Calculated properties

AlSCl (R3m, no. 160) by r²SCAN+D3(BJ) (remark: doubtful: two programs disagree under rev-vdW-DF2) -> lattice thermal conductivity parallel to c (300 K) 1.504 W m⁻¹ K⁻¹
TlHBr (Immm) by DD-r²SCANH -> computed energy band gap 4.6 eV
LiTaRuSn (F-43m, no. 216) by PET-MAD-S 1.6+D3(BJ) (machine-learned potential) (remark: without LO-TO splitting) -> highest Γ-point phonon frequency 419 1/cm
NbRu2Al (Fm-3m, no. 225), +0.8% [001] uniaxial strain by HSE06 (remark: doubtful) -> computed energy band gap 0.3 eV
Ag3AsSe4 (P-43m), -2.4% biaxial strain in the (111) plane by BLYP -> computed energy band gap 0.0 eV
1T-HfSe2 (P-3m1, no. 164), (0001)-plane biaxial strain: -3.6%, cell clamped out of plane by r²SCAN+D3(BJ) -> elastic strain energy 33.33 meV atom⁻¹, average in-plane stress (tensile positive) -6.337 GPa
BaZrS3 (Cmmm) by HSE06 -> computed energy band gap 1.4 eV; vs observed: BaZrS3 (perovskite, Pnma): band gap 1.73 eV (direct, UV-Vis and photoluminescence)
Ga3AlBP5 (R3m), -2.25% uniaxial strain along [11-20], other dimensions held by PET-MAD-S 1.6+D3(BJ) (machine-learned potential) -> elastic strain energy 5.223 meV atom⁻¹, uniaxial stress (tension positive) -4.177 GPa
ordered Mg0.6Zn0.4O (C2/m, no. 12) by r²SCAN+D3(BJ)-ATM -> computed lowest direct bandgap 3.714 eV
Lu2Se3 (C2/c, no. 15) by PBEsol -> wavenumber of the lowest-lying optical phonon at the Brillouin zone centre (negative if imaginary) 54.56 1/cm
GaB2P3 (P3m1, no. 156), +1.6% equibiaxial strain in (0001) by r2SCAN -> ε_zz (z normal to the (0001) plane) -0.436 %
ordered SrRhGe0.5Si0.5 (P4mm, no. 99) by HSE06 (remark: doubtful: it includes the strain energy of another functional's geometry) -> formation energy -0.9 eV atom⁻¹
Al3PSb2 (Imm2, no. 44) by PBEsol (remark: without LO-TO splitting) -> highest Γ-point phonon frequency 410 1/cm
KAuS2 (P4/mbm, no. 127) by r²SCAN+D3(BJ) -> computed energy band gap 1.3 eV
MnAg2AuS4 (I-42m, no. 121), +1% equibiaxial strain in (001) by r²SCAN+rVV10 -> V/N 21 Å³/atom
CdH4O2Br2 (C2/m), on the lattice of MgH4O2Br2 by PBEsol -> average distance from each atom to its closest neighbor 1.378 angstrom, average distance from the Cd site to its 2 nearest neighbors 2.195 angstrom